Simulation summary

Task: estimate the r²SCAN result for Zn14CdMnGe16As24P8 (P1).
Answer: largest atomic moment 4.01 μB

Q: What does r²SCAN give for Pt2Si3 (P-6m2)?
A: The bulk modulus is 155 GPa.

Q: What does HSE06 give for Rb3Mg2BrCl6 (P4/mmm)?
A: The calculated band gap is 5.19 eV.

Task: estimate the r²SCAN result for Be2ZnO3 (I-4m2).
Answer: hole self-trapping energy 0.32 eV and depth of the self-trapped hole's level 0.85 eV

Task: estimate the r²SCAN result for the FeB-type zirconium monogermanide(210) surface.
Answer: surface energy 1.21 J/m2

Task: estimate the PBEsol result for Ag2RbSe2 (P4/mmm).
Answer: density 6.16 g/cm³, energy above competing phases 28 meV/atom and states at Fermi level 0.32 per eV per atom

Task: estimate the HSE06 result for CuScGaO4 (P2/m).
Answer: calculated band gap 2.93 eV

Q: What does r2SCAN+rVV10 give for CsC4 (R-3m)?
A: The density is 2.65 g/cm³, the energy above competing phases is 18 meV/atom, the cohesive energy is 6.39 eV/atom and the states at Fermi level is 0.33 per eV per atom.